Calculated properties

When an In atom (bonded to 5 O and 1 H; to 6 O without the defect; 2.21 Å from the defect) at an O vacancy holding two H (charge 0; as two H on metals; the missing O was bonded to 4 In; nearest metals In at 2.2 Å, In at 2.2 Å, In at 2.3 Å, In at 2.4 Å and Ga at 3.7 Å) in amorphous In-Ga oxide (In:Ga = 2:1) is calculated with LAK on r2SCAN geometries (remark: such values missed their lab check, which had only other elements; a learned potential made the glass), the ¹¹⁵In NQCC (C_Q) is -172 MHz.

We ran harmonic transition-state theory on r2SCAN+rVV10//rev-vdW-DF2 on the loss of one Cl atom from adsorbed RuCl2(CO)3 to the Ru(0001) surface, leaving RuCl(CO)3* and Cl*, at a C2H5 precoverage of 3.9 per nm² (surface cell area 1.02 nm²) (remark: the same calculation in rev-vdW-DF2 missed its lab check on clean surfaces' barriers; the saddle has no imaginary mode on a rigid slab; the layer rearranges into a higher form than its reference, and a lower one may exist; may be too fast, as any rise to the separated fragments isn't counted) and found that its log₁₀ of the forward rate constant k$_f$ (s⁻¹) at 200 °C is 8.7, its log₁₀ of the forward rate constant k$_f$ (s⁻¹) at 300 °C is 9.3, its log₁₀ of the forward rate constant k$_f$ (s⁻¹) at 400 °C is 9.8 and its base-10 logarithm of the reaction probability per incident gas molecule at 300 °C, if not blocked by the layer is 0.0.

We ran binary-encounter-Bethe (BEB) theory on G0W0 levels//ωB97X-D3(BJ) on gaseous LaEt2(OH) (name: diethyl(hydroxo)lanthanum) (remark: not checked against measurements) and found that its k$_{ion}$ (Maxwellian electrons, k$_{BT}$ = 2 eV) is 1.4e-15 m³/s, its k$_{ion}$ (Maxwellian electrons, k$_{BT}$ = 3 eV) is 8e-15 m³/s, its k$_{ion}$ (Maxwellian electrons, k$_{BT}$ = 5 eV) is 4e-14 m³/s and its k$_{ion}$ (Maxwellian electrons, k$_{BT}$ = 10 eV) is 1.7e-13 m³/s.

We ran DFT-r2SCAN on scandium at a Σ = 17 (410)[001] symmetrical tilt boundary in an fcc copper bicrystal (solute swapped for a Cu atom 2.2 Å from the plane of the boundary, one per 0.79 nm² of boundary area) (remark: this method missed its lab check) and found that its E$_{seg}$ relative to a substitutional site in bulk Cu (negative if bound) is -0.21 eV.